First-principles data

Within PBEsol, Ca<sub>2</sub>Y<sub>4</sub>Au<sub>4</sub>ZnAgIn<sub>6</sub> (space group Imm2, #44) is found to have a V/N of 22.2 Å³ per atom.